Calculated properties

| formula | space group | method | remark | result |
|---|---|---|---|---|
| ScAl₃O₆ | Cm, no. 8 | DFT-r2SCAN | without LO-TO splitting | highest Γ-point phonon frequency 813 cm⁻¹ |
| Na4LiAuBi2 | P-6m2 | DFT-r2SCAN | - | formation energy per atom -0.5 eV/atom |